{"compound": "monoclinic YSbO4", "space_group": "#14", "method": "B1WC", "calculated minimum vertical band gap [eV]": 3.771}
{"compound": "tetragonal K2Li2SeTe", "space_group": "#99", "method": "HISS", "calculated minimum vertical band gap [eV]": 3.608, "polycrystalline shear modulus in the Voigt-Reuss-Hill approximation [GPa]": 14.73, "E_Hill [GPa]": 36.56, "stiffness matrix element C11 [GPa]": 47.24, "stiffness matrix element C12 [GPa]": 9.32, "stiffness matrix element C13 [GPa]": 15.62}
{"compound": "rhombohedral ScInAl2N4", "space_group": "#166", "system": "under an applied pressure of 5 GPa", "method": "DD-RSH-CAM", "calculated minimum vertical band gap [eV]": 4.081}
{"compound": "Ga2Al5N7", "space_group": "R3m", "method": "HSE06", "calculated minimum vertical band gap [eV]": 4.118}
{"compound": "HfPbGe2O8", "space_group": "Pmmm", "method": "evGW0@r²SCAN", "calculated minimum vertical band gap [eV]": 1.968}
{"compound": "trigonal Ti2CN4", "space_group": "#164", "method": "PBEsol", "calculated minimum vertical band gap [eV]": 1.400}
{"compound": "tetragonal Ga3B4P7", "space_group": "#119", "system": "biaxially strained by -1% in the (100) plane", "method": "HSE06", "calculated minimum vertical band gap [eV]": 0.924, "strain energy [meV atom⁻¹]": 2.980, "average in-plane normal stress (+ tensile, − compressive) [GPa]": -3.221}
{"compound": "tetragonal ordered Cs0.5Rb1.5Se", "space_group": "#115", "system": "in the CsRb3S2 lattice", "method": "HSE06", "calculated minimum vertical band gap [eV]": 2.840}